Computed values

Crystal	Space group	Case	Theory	Remark	ΔE$_{sub}$ [eV]
Ge1 Sc2 Te1	P6$_3$/mmc, hexagonal	substitutional Sb impurity at the Ge site (SbGe), 1 out of 8	r²SCAN+rVV10	doubtful: it includes the strain energy of another functional's geometry	-0.43